{"compound": "NiAl/ZnTe(110)", "method": "r²SCAN with HSE06 band edges", "remark": "this method failed a lab check: a barrier's change between two contacts on one III–V crystal; this method failed a lab check: a barrier's change between two nitrides or other such compounds on Si or Ge", "electron barrier height [eV]": 1.12, "hole barrier height [eV]": 0.84}
{"compound": "Bi2TeO6(010) on top of tetragonal ZrO2(100)", "method": "r²SCAN+rVV10 with HSE06 band edges", "barrier height for holes going from Bi2TeO6 to ZrO2 [eV]": 0.83, "barrier height for electrons going from ZrO2 to Bi2TeO6 [eV]": -1.90}
{"compound": "a-ZrO2 with a crystalline NbZrN2 metal gate, interfacial oxygen 7 nm⁻²", "method": "r²SCAN with HSE06 band edges", "remark": "a learned potential made the glass; doubtful", "hole barrier height [eV]": 3.238}
{"compound": "monolayer SnSe2 on TiN(110)", "method": "r²SCAN+rVV10", "remark": "the sheet didn't stay whole", "energy per unit area to separate the interface into unrelaxed slabs [J/m²]": 4.260, "interfacial spacing [Å]": 2.38, "work function Φ of the contact [eV]": 3.085, "vacuum-level shift ΔE_vac upon sheet adsorption [eV]": 2.009}
{"compound": "P-3m1 Sb2Te(0001) on Fm-3m CaF2(111)", "method": "r²SCAN+rVV10", "remark": "this method failed a lab check: work of separation", "work of separation per unit area [J/m²]": 0.21}
{"compound": "Ti3AlC2/CdSe(0001)", "method": "r²SCAN with HSE06 band edges", "remark": "this method failed its lab check", "electron barrier height [eV]": -0.60, "hole barrier height [eV]": 2.01}
{"compound": "tetragonal ZrO2(001)/Ba3SiO5(001) interface", "method": "r²SCAN+rVV10", "work of separation per unit area [J/m²]": 1.26, "shortest interatomic distance across the interface [Å]": 1.94, "interface dipole Δ [eV]": 3.55}
{"compound": "monolayer SnS on a ZrSiS electrode", "method": "r²SCAN+rVV10 with HSE06 band edges", "remark": "this method failed a lab check: a barrier's change between two contacts, against spectra", "electron barrier height [eV]": 1.608, "hole barrier height [eV]": 0.529}
{"compound": "LaOF(001)/Fe(100) interface", "method": "r²SCAN+rVV10", "remark": "an idealized interface; this method failed its lab check", "reciprocal of the relaxed-ion interface capacitance per unit area [m²/F]": 0.2, "added EOT (electronic + ionic response) [Å]": 0.1}
{"compound": "BP(111)B/SiC(111)A (F-43m) interface, fit 4", "method": "r²SCAN+rVV10", "work of separation per unit interface area [J/m²]": 6.22, "shortest interatomic distance across the interface [Å]": 1.76, "interface dipole Δ [eV]": 1.37}
{"compound": "YSi/Si(111), with segregated Al", "method": "r²SCAN with HSE06 band edges", "remark": "this method failed its lab check", "electron barrier height [eV]": 0.62, "hole barrier height [eV]": 0.50}
{"compound": "ScAg/AlN(10-10)", "method": "r2SCAN", "γ_int [J/m²]": 0.66}